According to r2SCAN, an In atom (bonded to 5 O; to 6 O without the defect; 2.09 Å from the defect) at an O vacancy holding one H (charge +1; as H on metal; the missing O was bonded to 2 In and 1 Ga; nearest metals Ga at 1.9 Å, In at 2.1 Å, In at 2.5 Å, Ga at 3.5 Å and In at 3.5 Å) in InGaZnO₄ (amorphous, quench rate = 270 K/ps) (remark: such values missed their lab check, which had only other elements; a learned potential made the glass) has a C_Q(¹¹⁵In) of 322 MHz and a η (EFG) of 0.40.